DFT results

[r2SCAN+rVV10] CaIrPb2 (Cmcm, #63), +2% (001) biaxial strain: average DOS within approximately ±0.2 eV of the Fermi level = 0.469 states/eV per atom, strain energy per atom = 4.036 meV/atom, average in-plane stress (tensile positive) = 1.389 GPa
[LDA] Mn2FePtNi2 (P4mm, #99): average DOS within approximately ±0.2 eV of the Fermi level = 0.973 states/eV per atom, spin polarisation near the Fermi level = -25.83 %, largest atomic spin magnetic moment = 3.264 Bohr magnetons
[r2SCAN+rVV10] Mg2Y3Sn (P-3m1, #164), at the lattice parameters of Mg2Y3Al: average DOS within approximately ±0.2 eV of the Fermi level = 0.584 states/eV per atom
[HSE] Mo3W5 (Im-3m, #229): average DOS within approximately ±0.2 eV of the Fermi level = 0.368 states/eV per atom
[HSE06+D3(BJ)] NbMo2S3Te2Se (Cm, #8): average DOS within approximately ±0.2 eV of the Fermi level = 0.220 states/eV per atom
[HSE12s+SOC] Ti3Pd5 (P4/mmm, #123), pressure: 10 GPa: average DOS within approximately ±0.2 eV of the Fermi level = 0.476 states/eV per atom
[LDA] Ti2VNi3 (R-3m), -2% uniaxial strain along [1-100]: average DOS within approximately ±0.2 eV of the Fermi level = 1.341 states/eV per atom
[GGA-PBEsol] Ir4AgCu (Amm2, #38), under uniaxial strain of +2.4% in the [010] direction: average DOS within approximately ±0.2 eV of the Fermi level = 1.334 states/eV per atom, strain energy per atom = 7.053 meV/atom, tension-positive uniaxial stress = 5.832 GPa
[SCAN] AsSb5 (Cm, #8), -2.4% (001) biaxial strain: average DOS within approximately ±0.2 eV of the Fermi level = 0.105 states/eV per atom
[LAK] Nb3Au2 (I4/mmm), +3% uniaxial strain along [001]: average DOS within approximately ±0.2 eV of the Fermi level = 0.683 states/eV per atom
[HSE] Co5NiCu4 (P3m1, #156): average DOS within approximately ±0.2 eV of the Fermi level = 0.357 states/eV per atom, spin polarisation near the Fermi level = -36.32 %, largest atomic spin magnetic moment = 2.195 Bohr magnetons
[r²SCAN] Ba2TaO4 (I4/mmm, #139), +1.6% strain along the [001] axis, no transverse cell relaxation: average DOS within approximately ±0.2 eV of the Fermi level = 0.313 states/eV per atom, strain energy per atom = 2.513 meV/atom, tension-positive uniaxial stress = 2.937 GPa
[GGA-PBEsol] D019 Ni3Sn, +3% strain along the [11-20] axis, no transverse cell relaxation: average DOS within approximately ±0.2 eV of the Fermi level = 0.642 states/eV per atom, strain energy per atom = 9.184 meV/atom, tension-positive uniaxial stress = 7.682 GPa
[r²SCAN] Co2SiGe (Cm), +1.6% uniaxial strain along [001], other dimensions held: average DOS within approximately ±0.2 eV of the Fermi level = 0.515 states/eV per atom, strain energy per atom = 3.470 meV/atom, tension-positive uniaxial stress = 5.653 GPa
[HSE] In4NP2As (Pmm2, #25): average DOS within approximately ±0.2 eV of the Fermi level = 0.012 states/eV per atom
[GGA-PBEsol] Gd3Ag3Si2Ge (P-62m, #189): average DOS within approximately ±0.2 eV of the Fermi level = 0.184 states/eV per atom, spin polarisation near the Fermi level = -5.70 %, shear modulus (VRH average) = 53.91 GPa, VRH-averaged elastic modulus E = 135.8 GPa, stiffness matrix element C11 = 149.8 GPa, stiffness matrix element C12 = 52.47 GPa